Crystal	Case	Functional	Energy of the S = 1/2 state relative to the S = 3/2 state [kJ/mol]	Energy of the S = 5/2 state relative to the S = 3/2 state [kJ/mol]
gaseous Co(tmeda)(hfac)2	from the crystal with space group P21/c, 4 formula units per primitive cell	r²SCAN on an unrelaxed geometry taken from a crystal	52	223